| Formula | Symmetry | Case | Functional | Remark | Result |
|---|---|---|---|---|---|
| tetragonal NiFe | P4mm, #99 | initial symmetry P4mm | MS2 | doubtful: it includes the strain energy of another functional's geometry | formation energy -0.01 eV/atom |
| tetragonal PbCdS2 | I4/mcm, #140 | - | r2SCAN | - | calculated smallest direct gap 0.367 eV |